First-principles data

When Ag1 Cu2 In1 Ni2 (space group P6̄m2) is calculated with RPA@r2SCAN, the formation energy from the elements is 0.12 eV per atom.
We ran DD-RSH-CAM on ordered K₂Na₀.₅Li₀.₅BP₂ (space group Cm) and found that its absorption edge at α = 10 μm⁻¹ is 3.612 eV, its optical reflectivity at a wavelength of 589 nm is 14.72 %, its refractive index at 589 nm is 2.245, its extinction coefficient at 589 nm is 0.000, its refractive index at 193 nm is 1.823 and its extinction coefficient at 193 nm is 1.013.